First-principles data

Formula	Symmetry	Method	Remark	Magnetic moment [μB per atom]
TiWCo<sub>3</sub>Al<sub>3</sub>	R-3m	PBEsol	-	0.13
Sr<sub>2</sub>SnMnO<sub>6</sub>	P-3m1	rVV10+U	not the ground state	0.30